First-principles data

## FeTaO4 (I41md, #109)
a study of an altermagnet's splitting in HSE06 (with r2SCAN+U's k-mesh correction) results
remark: from a coarse k-mesh
mean AM spin splitting at the HSE06 level: 0.119 eV

## Cr2NbVO8 (Imm2, #44)
r2SCAN+U results
net magnetization: 0.50 μB per atom

## FeSe (I-4m2, #119)
r2SCAN+rVV10 results
remark: the magnetic order is undecided
largest atom-resolved magnetic moment: 3.21 Bohr magnetons
magnetization: 0.00 T

## RbB3O5 (P212121, #19), spin-restricted
r2SCAN+rVV10 results
B_0: 29 GPa

## magnesite (MgCO3) (R-3c, #167)
HSE results
computed energy band gap: 7.19 eV

## LuGaN2 (P3m1, #156)
r²SCAN results
ΔE_f: -1.14 eV atom⁻¹

## Li3Mn6As5 (Imm2, #44)
r²SCAN results
largest atom-resolved magnetic moment: 3.99 Bohr magnetons
magnetization: 0.01 T
absolute spin polarisation at the Fermi level: 17 %
lowest energy among non-FM spin configurations, referenced to FM: -354 meV per magnetic atom

## BaBiO2Br (Cmmm, #65)
r2SCAN+rVV10 results
density ρ: 6.59 g/cm³
formation energy with respect to competing phases: 32 meV atom⁻¹
cohesive energy per atom: 4.55 eV atom⁻¹

## Sn2BrF3 (Cmcm, #63)
r2SCAN+rVV10 results
net magnetization: 0.00 μB per atom

## Sc3NiGa3Ge2 (P-62m)
r²SCAN results
density ρ: 6.03 g/cm³
formation energy with respect to competing phases: -1 meV atom⁻¹
cohesive energy per atom: 4.39 eV atom⁻¹
total DOS at the Fermi energy: 0.48 per eV per atom

## MnSiF6 (P-31c, #163)
r2SCAN+U results
density ρ: 3.52 g/cm³

## CsMnCrI6 (Cmcm, #63)
r²SCAN results
density ρ: 4.12 g/cm³
formation energy with respect to competing phases: 249 meV atom⁻¹
cohesive energy per atom: 2.39 eV atom⁻¹
total DOS at the Fermi energy: 0.23 per eV per atom